First-principles data

amorphous Hf79La21 oxynitride with 7% N / r2SCAN+rVV10 (remark: a learned potential made the glass; this method failed its lab check; its conductivities tend to be low) / thermal conductivity at 100 K from Allen-Feldman theory 0.397 W/(m·K) / thermal conductivity at 150 K from Allen-Feldman theory 0.534 W/(m·K) / thermal conductivity at 200 K from Allen-Feldman theory 0.636 W/(m·K) / thermal conductivity at 250 K from Allen-Feldman theory 0.708 W/(m·K) / thermal conductivity at 400 K from Allen-Feldman theory 0.823 W/(m·K) / thermal conductivity at 500 K from Allen-Feldman theory 0.858 W/(m·K)
a-Se$_{0.7}$As$_{0.3}$ / r2SCAN+rVV10 (remark: a learned potential made the glass; this method failed its lab check; its conductivities tend to be low) / thermal conductivity at 600 K from Allen-Feldman theory 0.144 W/(m·K)
amorphous In95Ga5 oxide / r2SCAN+rVV10 (remark: a learned potential made the glass; this method failed its lab check; its conductivities tend to be low) / thermal conductivity at 600 K from Allen-Feldman theory 0.863 W/(m·K)
a-Ge$_{0.33}$As$_{0.3}$Sb$_{0.06}$Te$_{0.31}$ / r2SCAN+rVV10 (remark: a learned potential made the glass; this method failed its lab check; its conductivities tend to be low) / thermal conductivity at 100 K from Allen-Feldman theory 0.160 W/(m·K) / thermal conductivity at 150 K from Allen-Feldman theory 0.168 W/(m·K) / thermal conductivity at 200 K from Allen-Feldman theory 0.172 W/(m·K) / thermal conductivity at 250 K from Allen-Feldman theory 0.174 W/(m·K) / thermal conductivity at 400 K from Allen-Feldman theory 0.176 W/(m·K) / thermal conductivity at 500 K from Allen-Feldman theory 0.176 W/(m·K)
a-HfAlO$_x$N$_y$ (Hf:Al = 93:7, O:N = 50:50) / r2SCAN+rVV10 (remark: a learned potential made the glass; this method failed its lab check; its conductivities tend to be low) / thermal conductivity at 100 K from Allen-Feldman theory 0.402 W/(m·K) / thermal conductivity at 150 K from Allen-Feldman theory 0.544 W/(m·K) / thermal conductivity at 200 K from Allen-Feldman theory 0.658 W/(m·K) / thermal conductivity at 250 K from Allen-Feldman theory 0.743 W/(m·K) / thermal conductivity at 400 K from Allen-Feldman theory 0.885 W/(m·K) / thermal conductivity at 500 K from Allen-Feldman theory 0.930 W/(m·K)
a-As$_{0.05}$Se$_{0.1}$S$_{0.85}$ / r2SCAN+rVV10 (remark: a learned potential made the glass; this method failed its lab check; its conductivities tend to be low) / thermal conductivity at 100 K from Allen-Feldman theory 0.128 W/(m·K) / thermal conductivity at 150 K from Allen-Feldman theory 0.136 W/(m·K) / thermal conductivity at 200 K from Allen-Feldman theory 0.139 W/(m·K) / thermal conductivity at 250 K from Allen-Feldman theory 0.141 W/(m·K) / thermal conductivity at 400 K from Allen-Feldman theory 0.143 W/(m·K) / thermal conductivity at 500 K from Allen-Feldman theory 0.144 W/(m·K)
a-Hf$_{0.58}$La$_{0.21}$Si$_{0.21}$O$_{1.895}$ / r2SCAN+rVV10 (remark: a learned potential made the glass; this method failed its lab check; its conductivities tend to be low) / thermal conductivity at 600 K from Allen-Feldman theory 0.835 W/(m·K)
amorphous C56H44 at 2.476 g/cm³ / r2SCAN+rVV10 (remark: a learned potential made the glass; the glass is under strong stress; this method failed its lab check; its conductivities tend to be low) / thermal conductivity at 600 K from Allen-Feldman theory 2.34 W/(m·K)
a-Al$_{0.53}$Si$_{0.34}$Y$_{0.13}$O$_{1.67}$ / r2SCAN+rVV10 (remark: a learned potential made the glass; this method failed its lab check; its conductivities tend to be low) / thermal conductivity at 100 K from Allen-Feldman theory 0.447 W/(m·K) / thermal conductivity at 150 K from Allen-Feldman theory 0.658 W/(m·K) / thermal conductivity at 200 K from Allen-Feldman theory 0.812 W/(m·K) / thermal conductivity at 250 K from Allen-Feldman theory 0.926 W/(m·K) / thermal conductivity at 400 K from Allen-Feldman theory 1.12 W/(m·K) / thermal conductivity at 500 K from Allen-Feldman theory 1.18 W/(m·K)
a-La$_{0.45}$Al$_{0.39}$Hf$_{0.16}$O$_{1.58}$ / r2SCAN+rVV10 (remark: a learned potential made the glass; this method failed its lab check; its conductivities tend to be low) / thermal conductivity at 600 K from Allen-Feldman theory 0.893 W/(m·K)
a-Ti$_{0.62}$Ba$_{0.19}$Si$_{0.12}$Bi$_{0.07}$O$_{1.775}$ / r2SCAN+rVV10 (remark: a learned potential made the glass; this method failed its lab check; its conductivities tend to be low) / thermal conductivity at 600 K from Allen-Feldman theory 0.918 W/(m·K)
a-B$_{0.71}$N$_{0.29}$ (2.458 g/cm3) / r2SCAN+rVV10 (remark: a learned potential made the glass; this method failed its lab check; its conductivities tend to be low) / thermal conductivity at 600 K from Allen-Feldman theory 2.42 W/(m·K)
a-Si$_{0.61}$K$_{0.3}$Mg$_{0.09}$O$_{1.46}$ / r2SCAN+rVV10 (remark: a learned potential made the glass; the cells have voids; this method failed its lab check; its conductivities tend to be low) / thermal conductivity at 100 K from Allen-Feldman theory 0.361 W/(m·K) / thermal conductivity at 150 K from Allen-Feldman theory 0.471 W/(m·K) / thermal conductivity at 200 K from Allen-Feldman theory 0.545 W/(m·K) / thermal conductivity at 250 K from Allen-Feldman theory 0.598 W/(m·K) / thermal conductivity at 400 K from Allen-Feldman theory 0.693 W/(m·K) / thermal conductivity at 500 K from Allen-Feldman theory 0.727 W/(m·K)
a-Sb$_{0.56}$Se$_{0.44}$ / r2SCAN+rVV10 (remark: a learned potential made the glass; this method failed its lab check; its conductivities tend to be low) / thermal conductivity at 100 K from Allen-Feldman theory 0.155 W/(m·K) / thermal conductivity at 150 K from Allen-Feldman theory 0.164 W/(m·K) / thermal conductivity at 200 K from Allen-Feldman theory 0.167 W/(m·K) / thermal conductivity at 250 K from Allen-Feldman theory 0.169 W/(m·K) / thermal conductivity at 400 K from Allen-Feldman theory 0.171 W/(m·K) / thermal conductivity at 500 K from Allen-Feldman theory 0.171 W/(m·K)
a-Sn$_{0.51}$Ga$_{0.39}$Zn$_{0.1}$O$_{1.705}$ / r2SCAN+rVV10 (remark: a learned potential made the glass; this method failed its lab check; its conductivities tend to be low) / thermal conductivity at 100 K from Allen-Feldman theory 0.441 W/(m·K) / thermal conductivity at 150 K from Allen-Feldman theory 0.593 W/(m·K) / thermal conductivity at 200 K from Allen-Feldman theory 0.698 W/(m·K) / thermal conductivity at 250 K from Allen-Feldman theory 0.772 W/(m·K) / thermal conductivity at 400 K from Allen-Feldman theory 0.888 W/(m·K) / thermal conductivity at 500 K from Allen-Feldman theory 0.923 W/(m·K)
a-Zn$_{0.52}$Ga$_{0.24}$Al$_{0.17}$Zr$_{0.07}$O$_{1.275}$ / r2SCAN+rVV10 (remark: a learned potential made the glass; this method failed its lab check; its conductivities tend to be low) / thermal conductivity at 600 K from Allen-Feldman theory 0.918 W/(m·K)
a-Ta$_{0.94}$Hf$_{0.06}$O$_{2.47}$ / r2SCAN+rVV10 (remark: a learned potential made the glass; this method failed its lab check; its conductivities tend to be low) / thermal conductivity at 100 K from Allen-Feldman theory 0.346 W/(m·K) / thermal conductivity at 150 K from Allen-Feldman theory 0.463 W/(m·K) / thermal conductivity at 200 K from Allen-Feldman theory 0.548 W/(m·K) / thermal conductivity at 250 K from Allen-Feldman theory 0.611 W/(m·K) / thermal conductivity at 400 K from Allen-Feldman theory 0.720 W/(m·K) / thermal conductivity at 500 K from Allen-Feldman theory 0.756 W/(m·K)
a-SiAlO$_x$N$_y$ (Si:Al = 79:21, O:N = 73:27) / r2SCAN+rVV10 (remark: a learned potential made the glass; this method failed its lab check; its conductivities tend to be low) / thermal conductivity at 600 K from Allen-Feldman theory 1.26 W/(m·K)
amorphous C70Si23H7 at 2.629 g/cm³ / r2SCAN+rVV10 (remark: a learned potential made the glass; this method failed its lab check; its conductivities tend to be low) / thermal conductivity at 600 K from Allen-Feldman theory 1.47 W/(m·K)
amorphous Si29In14Te38Se19 / r2SCAN+rVV10 (remark: a learned potential made the glass; this method failed its lab check; its conductivities tend to be low) / thermal conductivity at 100 K from Allen-Feldman theory 0.118 W/(m·K) / thermal conductivity at 150 K from Allen-Feldman theory 0.125 W/(m·K) / thermal conductivity at 200 K from Allen-Feldman theory 0.128 W/(m·K) / thermal conductivity at 250 K from Allen-Feldman theory 0.130 W/(m·K) / thermal conductivity at 400 K from Allen-Feldman theory 0.132 W/(m·K) / thermal conductivity at 500 K from Allen-Feldman theory 0.133 W/(m·K)
a-Ge$_{0.05}$Sb$_{0.27}$Se$_{0.68}$ / r2SCAN+rVV10 (remark: a learned potential made the glass; this method failed its lab check; its conductivities tend to be low) / thermal conductivity at 100 K from Allen-Feldman theory 0.141 W/(m·K) / thermal conductivity at 150 K from Allen-Feldman theory 0.149 W/(m·K) / thermal conductivity at 200 K from Allen-Feldman theory 0.152 W/(m·K) / thermal conductivity at 250 K from Allen-Feldman theory 0.154 W/(m·K) / thermal conductivity at 400 K from Allen-Feldman theory 0.156 W/(m·K) / thermal conductivity at 500 K from Allen-Feldman theory 0.156 W/(m·K)
a-SiLaO$_x$N$_y$ (Si:La = 72:28, O:N = 31:69) / r2SCAN+rVV10 (remark: a learned potential made the glass; this method failed its lab check; its conductivities tend to be low) / thermal conductivity at 600 K from Allen-Feldman theory 0.995 W/(m·K)
a-Zr$_{0.73}$La$_{0.21}$Ti$_{0.06}$O$_{1.895}$ / r2SCAN+rVV10 (remark: a learned potential made the glass; this method failed its lab check; its conductivities tend to be low) / thermal conductivity at 600 K from Allen-Feldman theory 1.04 W/(m·K)
a-Zr$_{0.76}$La$_{0.16}$Hf$_{0.08}$O$_{1.92}$ / r2SCAN+rVV10 (remark: a learned potential made the glass; this method failed its lab check; its conductivities tend to be low) / thermal conductivity at 600 K from Allen-Feldman theory 1.08 W/(m·K)